Computed values

B₂Al₂N₃As (Cmm2, no. 35) was studied in LDA, where its density of states within about 0.2 eV of the Fermi level equals 0.097 states/eV per atom.
rhombohedral Bi (R-3m) (-1.5% uniaxial strain along [1-100]) was studied in r²SCAN, where its density of states within about 0.2 eV of the Fermi level equals 0.075 states/eV per atom, its energy relative to the unstrained cell equals 1.111 meV/atom and its uniaxial stress, positive in tension equals -0.653 GPa.